PET-OMat-S (machine-learned potential) predicts that a neutral In-on-P antisite (site 3 of 5) in InGa3AlP5 (R3m) (40-atom cell, from the pure elements) has a ΔE_f of 3.41 eV.

DFT (PBE) predicts that B_Al (site 1 of 4) in Al8TiTa (P2/m, #10) (substituted fraction x = 1/32) has a lattice parameter a of 5.128 Å, a lattice constant b of 2.932 Å, a cell parameter along the c axis of 11.25 Å, an average nearest-neighbor distance at the 12-coordinate dopant site of 2.938 Å and a relative change in volume per atom of -0.510 %.

r2SCAN meta-GGA gives a Pb2SSe(100) slab (P4/nmm, #129) (slab thickness = 8.5 Å) an EA of 3.26 eV.

DFT (PBEsol) predicts that FeCu (R-3m, #166) has a lattice parameter a of 2.486 Å, a cell parameter along the c axis of 12.62 Å, a theoretical density of 8.803 g/cc, an average nearest-neighbor distance of 2.486 Å and a smallest interatomic separation of 2.486 Å.

WC gives the (010) surface of TiVCo2Si2 (P21/m) (7.3 Å film) (remark: doubtful: it includes the strain energy of another functional's geometry) a surface energy per unit area of 3.18 J m-2.

DFT (PBE) predicts that the (101) facet of Bi2O2Se (bismuth oxyselenide) (I4/mmm, #139) (slab thickness = 3.7 Å) (remark: doubtful: it includes the strain energy of another functional's geometry) has a surface energy per unit area of 0.29 J m-2.

DFT (PBE) gives Mn substituting for Zr in ZrTaC2 (R-3m) (1 in 7) a lattice parameter a of 3.214 Å, a cell parameter along the c axis of 15.86 Å, an average nearest-neighbor distance at the 6-coordinate dopant site of 2.255 Å and a relative change in volume per atom of -1.641 %.

MACE-MPA-0 (machine-learned potential) gives Ni2Rh3 (C2/m, #12) (remark: without LO-TO splitting) a highest optical phonon frequency at Γ of 211 cm^-1.